DFT results

crystal & case & functional & remark & standard deviation over atoms of the initial-state Ga 1s shift [eV] & lowest initial-state Ga 1s binding-energy shift (relative to their mean) [eV] & highest initial-state Ga 1s binding-energy shift (relative to their mean) [eV] \\
\hline
amorphous InGaZnO4 (cooled at 3 K/ps) & 24 Ga atoms, defect-free, quenched sample 8 & r²SCAN & not checked against measurements; a learned potential made the glass & 0.17 & -0.41 & 0.30 \\